Calculated properties

LiCaPO4(10-10) surface [P31c, #159] by DFT-PBEsol -> surface energy γ 1.32 J/m2